Calculated properties

suspended 5-cation-layer-thick membrane cut parallel to the (011) plane of polar orthorhombic HfO₂ (Pmn2_1), indexed on a 3.4 × 5.1 × 3.8 Å cell, at -3% biaxial strain, bare, faces named by its polarization as cut | PBEsol on r2SCAN+rVV10 geometries (remark: not checked against measurements) | energy of the equally strained parent crystal relative to the unstrained bulk monoclinic (P21/c) phase: 192.5 meV per cation